crystal	symmetry	method	E_f [eV/atom]
rhombohedral PuLa3Rb3Se8	R-3m	r²SCAN+rVV10	-1.96
hexagonal Rh3Ni3Mo	P63/m	r²SCAN	-0.08
monoclinic U2PaCs3Se6	C2/m	r²SCAN+rVV10	-1.60
cubic Ac2SeO6	Fm-3m	r²SCAN	-2.54
rhombohedral SnIn2MnO6	R3	r²SCAN+U	-1.94
CaMo2O5(SeO3)2	P-1	r²SCAN+rVV10	-1.86
tetragonal SnNi9Si2	P4/mmm	r²SCAN	-0.32
monoclinic SiN2H4F2	C2/m	r²SCAN+rVV10	-1.44
orthorhombic Pd6LaSi6	Ibam	r²SCAN	-0.69
tetragonal Al2GaHf	I4/mmm	r²SCAN	-0.45
hexagonal Hf4C2PS	P-6m2	r²SCAN	-1.36
orthorhombic Sc3Y2Ge4	Pnma	r²SCAN	-1.01
Ni5PdS8	F-43m	r²SCAN	-0.44
rhombohedral Mn4As6S3	R3m	r²SCAN	-0.38
monoclinic GaIn2Sr8	C2/m	r²SCAN	-0.34
monoclinic NpTlK2Br6	P21/c	r²SCAN+rVV10	-1.75
rhombohedral LiSbS2	R-3	r²SCAN	-0.77
Ba2RhCu3Sb4	P-4m2	r²SCAN	-0.56
Pd4Au5Zn	P4/mmm	r²SCAN	-0.14
trigonal Cr2HgO7	P32	r²SCAN+rVV10	-1.48
tetragonal Sc2Eu2Ge2O	I4/mmm	r²SCAN	-1.63
monoclinic CoY3Ca	C2/m	r²SCAN	0.02
hexagonal Al3CoZr3Si2	P-62m	r²SCAN	-0.71
monoclinic FeCa5O6	C2/m	r²SCAN+U	-2.96
Ca8Bi5P	I-4	r²SCAN+rVV10	-1.06
monoclinic TaPuBa2O6	C2/m	r²SCAN+U	-3.41
FePt2Cu2	C2/m	r²SCAN	-0.19
Ni4Rh4Ga	I4/mmm	r²SCAN	-0.10
monoclinic C10H18O6	P21/c	r²SCAN+rVV10	-0.48
LaYGaAl	Amm2	r²SCAN	-0.57
monoclinic PtN2S2	C2/m	r²SCAN+rVV10	-0.27
hexagonal AlCuHf	P-62m	r²SCAN	-0.44